Crystal  Symmetry  System  Functional  Remark  Effective mass of electrons [m_e]
Ba2YPaO6  Fm-3m  -  PBEsol  doubtful  8.10
zinc tin trioxide (ZnSnO₃)  #161  -  LDA  -  0.17
KSb₂NbO₆  #99  -  PBE+D3(BJ)  -  0.56
aluminium orthovanadate (AlVO₄)  #65  -  PBE  doubtful: the gap is so narrow that the bands may be inverted  0.83
Li₂CuF₄  #14  -  PBE  doubtful  6.00
La₂GeSiO₇  #8  -  optB88-vdW  -  0.55
ScGaAlN₃  #63  -  mBJ  -  0.76
ordered Li₃P₀.₅As₀.₅  #187  +4.5% biaxial strain in the (10-10) plane, other dimensions held  SCAN  -  0.32
CdHgMg2Se4  Pmm2  -  r2SCAN  -  0.14
ordered In₀.₃₇₅Ga₀.₂₅Al₀.₃₇₅P  #8  +1.5% biaxial strain in the (001) plane, other dimensions held  PBEsol  doubtful  0.11
GeTiO₄  #173  on the lattice of GeSiO4  SCAN  doubtful  4.85
ordered Sc₀.₈In₀.₂N  #71  -1.2% uniaxial strain along [001]  PBEsol  -  0.29
w-aluminium nitride  -  +2% uniaxial strain along [11-20]  PBE  -  0.30
HfTiO4  P4/mmm  -  PBEsol  doubtful  2.12
ordered Ge₀.₁₂₅Si₀.₈₇₅C  #156  -1.5% uniaxial strain along [0001]  PBE  -  0.35
PbZn₅S₃Se₃  #8  -  r2SCAN  -  0.23
PbSrTi₂O₆  #187  -  LAK  -  0.97
Bi2Te2Se  -  sheet, -0.8% biaxial strain in its plane  PBEsol+D3(BJ)  -  0.09
LiGeTaO₅  #15  -  PBEsol  -  1.04
ScAlN2  R-3m  +1% biaxial strain in the (10-10) plane  PBE  doubtful  0.37
gallium monosulfide (GaS)  -  atomically thin sheet  r2SCAN  -  0.51
ordered Hf₀.₇₅Ti₀.₂₅Se₂  -  atomically thin sheet, +0.5% uniaxial strain in its plane, at right angles to a shortest lattice vector  GLLB-SC  -  0.48
CuInGeS4  I-4  -2.4% biaxial strain in the (001) plane  LDA  -  0.19
YAl₄N₅  #87  -  r2SCAN+rVV10  -  0.41